Computed values

With revTPSS, we obtain for MAX-phase CGaV2 a density of 6.54 g/cm³ and a states at Fermi level of 0.57 per eV per atom. Experimentally, it has a density of 6.39 g/cm³ (theoretical density from lattice parameters).
Calculations on gallium hafnium nitride (GaHf3N2) in P63/mmc with r2SCAN meta-GGA yield a density of 12.46 g/cm³, an energy above competing phases of 51 meV/atom, a cohesive energy of 6.73 eV/atom and a states at Fermi level of 0.37 per eV per atom.
Calculations on Sr23Hf4GeO32 in Cmmm (no spin) with r2SCAN meta-GGA yield a density of 5.33 g/cm³ and a cohesive energy of 5.78 eV/atom.
With r2SCAN meta-GGA, we obtain for BaO8P2Th in C2/c a density of 5.71 g/cm³, an energy above competing phases of -51 meV/atom and a cohesive energy of 6.34 eV/atom.
With r2SCAN meta-GGA, we obtain for scandium iridium aluminum boride (Sc2Ir5AlB2) in P4/mbm a density of 13.78 g/cm³, an energy above competing phases of -77 meV/atom, a cohesive energy of 6.97 eV/atom and a states at Fermi level of 0.09 per eV per atom.
With r2SCAN meta-GGA, we obtain for barium palladium germanide (BaPdGe) in P213 a density of 6.66 g/cm³, an energy above competing phases of -102 meV/atom, a cohesive energy of 4.16 eV/atom and a states at Fermi level of 0.22 per eV per atom.
Calculations on ScMgGa2 intermetallic in P4/mmm with r2SCAN meta-GGA yield a density of 4.83 g/cm³, an energy above competing phases of -14 meV/atom, a cohesive energy of 3.35 eV/atom and a states at Fermi level of 0.27 per eV per atom.
Calculations on copper mercury tin telluride (Cu2HgSnTe4) in I-4 with r²SCAN+rVV10 yield a density of 6.69 g/cm³, an energy above competing phases of 5 meV/atom, a cohesive energy of 2.97 eV/atom and a states at Fermi level of 0.04 per eV per atom. In experiments on Cu2HgSnTe4 (tetragonal, I-42m), the density is 6.81 g/cm³ (calculated from lattice parameters, X-ray diffraction).